First-principles data

Crystal, Space group, Case, Method, Remark, Oxygen-17 hyperfine interaction tensor eigenvalue closest to zero [MHz], ¹⁷O principal hyperfine coupling constant (middle by magnitude) [MHz], Largest-magnitude principal value of the ¹⁷O hyperfine tensor [MHz], Core spin-polarisation contribution to A_iso(¹⁷O) [MHz]
m-hafnium oxide, -, "complex formed by Sn incorporated on the Hf sublattice and W incorporated on the Hf sublattice (Sn_Hf–W_Hf), charge 0, spin 1, about C1 symmetry, nucleus: O with 1 W at 2.04 Å, 1 Hf at 2.05 Å and 1 Sn at 2.10 Å, 2.04 Å from the atom with the most spin", DFT-HSE06, -, 4.70, -6.49, 7.13, 2.18
ordered Hf0.5Zr0.5O2, "Pc, #7", "complex formed by Mg incorporated on the Hf sublattice and Y incorporated on the Hf sublattice (Mg_Hf–Y_Hf), polar orthorhombic phase, Hf and Zr in alternate (001) planes, charge 0, spin 1/2, about C1 symmetry, nucleus: O with 2 Zr at 2.09 to 2.10 Å, 1 O at 2.17 Å and 1 Hf at 2.63 Å, with the most spin", DFT-HSE06, "a lower, rearranged state exists", 50.0, 51.3, -240, 84.0
α-alumina, -, "complex formed by La incorporated on the Al sublattice and Y incorporated on the Al sublattice (La_Al–Y_Al), charge -1, spin 1/2, about C1 symmetry, nucleus: O with 3 Al at 1.78 to 1.97 Å and 1 La at 2.18 Å, 3.19 Å from the atom with the most spin", DFT-HSE06, -, -52.9, -53.7, -74.7, 4.32